Calculated properties

We ran PET-OMat-S (machine-learned potential) on Cs2LiSbI5Br in Pm (remark: doubtful: the cell and its end members may not have kept one structure) and found that its alloy formation enthalpy from the Amm2 parent compounds Cs2LiSbBr6 and Cs2LiSbI6 is 3.392 meV per atom.